Computed values

substrate-free HfO2 film 5 cation layers thick, cut parallel to the (101) plane of the tetragonal P42/nmc crystal, hkl in the 3.6 × 3.6 × 5.2 Å cell setting, NH-for-O substitution at 4 per 45 Å² on each face by r²SCAN+rVV10 (remark: the same calculation in HSE06 missed its lab check; it may have no barrier to the lower form; sensitive to the arrangement of H; only metastable; the k-mesh can miss a band edge) => E_vac − E_VBM(bulk) averaged over both surfaces 6.04 eV